Calculated properties

crystal  space group  system  functional  result
Lu7CmMo12O48  P1  -  r²SCAN  density 4.10 g/cm³; energy above competing phases 5 meV/atom; cohesive energy 6.19 eV/atom
BaGeAs2O6  Pa-3  -  r²SCAN  formation energy -1.77 eV per atom
TiPt6In2  P-3m1  (0001) surface, slab: large  RPBE  adsorption energy of H by RPBE -0.38 eV; adsorption energy of CO by RPBE -1.30 eV; adsorption energy of H less that of CO by RPBE 0.93 eV
Rb8CrMo7Sb8O48  Cm  -  r²SCAN  volume 15.2 Å³ per atom
Li2CdGeO4  I-42m  -  r²SCAN  bulk modulus 78 GPa
PbCe2ThGe4O16  P1  -  r²SCAN  bulk modulus 167 GPa
Cd23PtSe24  C2/m  (021) surface  r²SCAN  surface energy 0.41 J/m²
CaLa2O2F4  I4/mmm  -  r2SCAN+rVV10  bulk modulus 107 GPa